Simulation summary

hexagonal AuScZn4 (space group P6/mmm)
functional: r2SCAN meta-GGA
width of hyperbolic range: 0.00 eV
mean interband ε2 from 800 to 2500 nm: 51

orthorhombic BiSbSn4 (space group Pmmm)
functional: r2SCAN+rVV10
width of hyperbolic range: 0.00 eV
mean interband ε2 from 800 to 2500 nm: 48

Mg3Rh2In (space group Cmmm)
functional: r2SCAN meta-GGA
width of hyperbolic range: 0.00 eV
mean interband ε2 from 800 to 2500 nm: 30

trigonal Au4BiLa2Sn (space group P-3m1)
functional: r2SCAN meta-GGA
width of hyperbolic range: 0.00 eV
mean interband ε2 from 800 to 2500 nm: 38

LaScPd2Zn2 (space group P-3m1)
functional: r2SCAN meta-GGA
width of hyperbolic range: 0.00 eV
mean interband ε2 from 800 to 2500 nm: 42

orthorhombic PS4Sc6 (space group Cmcm)
functional: r2SCAN meta-GGA
width of hyperbolic range: 0.00 eV
mean interband ε2 from 800 to 2500 nm: 34

monoclinic Ca3Cu2Mg (space group C2/m)
functional: r2SCAN meta-GGA
width of hyperbolic range: 0.00 eV
mean interband ε2 from 800 to 2500 nm: 30

monoclinic Ba2In3Pd (space group Cm)
functional: r2SCAN meta-GGA
width of hyperbolic range: 0.00 eV
mean interband ε2 from 800 to 2500 nm: 38